DFT results

With r²SCAN+rVV10, we obtain for the reaction PH2* + H* → PH* + H2(g) (elimination from an adsorbed fragment; the group's H leaves with the other site's H) at two bonded surface atoms (Ge-PH2 and Ge-H) on H-covered Ge(110) surface, apart from the reacting sites (periodic surface cell, 1.36 nm²) a R(H-H) in the transition-state geometry, new bond of 0.78 Å, a transition-state interatomic distance of the P–H bond broken in the reaction of 2.33 Å, a transition-state interatomic distance of the Ge–H bond broken in the reaction of 2.38 Å and a minimum possible magnitude of the imaginary frequency at the saddle point of 290 cm⁻¹.